Simulation summary

Calculations on Si: the Si(001) surface with 2 As and 4 H added, structure d6bb8d with PBEsol yield an energy from the start of -1.72 eV.
With PBEsol, we obtain for HfO2: monoclinic HfO2 with 1 O and 1 H added, in charge state +1, structure 8036c6 an energy from the start of 0.24 eV.